Calculated properties

When the (10-10) surface plane of MAX-phase Ti2GaN (12.9 Å thin film) is calculated with DFT-HSE06, the D(E) averaged from about 0.2 eV below to about 0.2 eV above EF is 0.502 states/eV per atom.
When the (1 1 0) surface plane of B2 TiRu (Pm-3m, #221) (10.8 Å thin film) is calculated with DFT (LDA), the D(E) averaged from about 0.2 eV below to about 0.2 eV above EF is 0.696 states/eV per atom.
When the (0 1 0) surface plane of Co1 Hf1 Si1 (Pnma, #62) (7.6 Å thin film) is calculated with DFT (LDA), the D(E) averaged from about 0.2 eV below to about 0.2 eV above EF is 0.759 states/eV per atom.
We ran DFT-PBEsol on the (10-10) surface of Ti2CSb (P63/mmc) (11.1 Å film) (remark: doubtful: the cell isn't fully relaxed) and found that its D(E) averaged from about 0.2 eV below to about 0.2 eV above EF is 0.831 states/eV per atom.
When the (100) surface of FePt3 (I4/mmm) (3.9 Å film) is calculated with PBEsol+SOC, the D(E) averaged from about 0.2 eV below to about 0.2 eV above EF is 1.222 states/eV per atom, the largest single-site spin moment (m_max) is 3.249 μB and the max. abs. orbital moment on a single atom is 0.085 μB.
When the (1 1 0) surface plane of C1 Hf1 N1 Ti1 (P4/mmm, #123) (6.6 Å thin film) is calculated with optB88-vdW, the D(E) averaged from about 0.2 eV below to about 0.2 eV above EF is 0.313 states/eV per atom.
When the (1 0 0) surface plane of C5 Ta4 W1 (C2/m, #12) (18.0 Å thin film) is calculated with vdW-DF3-opt2, the D(E) averaged from about 0.2 eV below to about 0.2 eV above EF is 0.380 states/eV per atom.
We ran DFT-HSE06 on Ti2MoGe2 (P4/mbm) and found that its D(E) averaged from about 0.2 eV below to about 0.2 eV above EF is 0.265 states/eV per atom.